First-principles data

Compound & System & Functional & Remark & Log10 of the equilibrium fractional coverage by the intact molecule, ignoring reactions (250 °C) \\
\hline
bare ruthenium(0001) & tetrakis(dimethylamido)hafnium adsorbed on a full inhibitor layer of N,N-dimethylaniline (bound by PhNMe2 → C8H10N* + ½ H2; 1.9 per nm²), less one molecule per cell,, 1.57 nm² slab cell, gas phase at 10 Pa & transition-state theory on rev-vdW-DF2//r2SCAN+rVV10 & not checked against measurements; with estimated vibrations & -0.9 \\